Computed values

Task: estimate the r2SCAN result for a (110)-oriented film of RuWV4 (roughly 8 Å in thickness, outermost Ru sites occupied by Rh).
Answer: density of states N(E) averaged over approximately EF ± 0.2 eV 0.804 states/eV per atom, spin polarisation near the Fermi level -7.44 % and highest spin moment of any atom 1.209 Bohr magnetons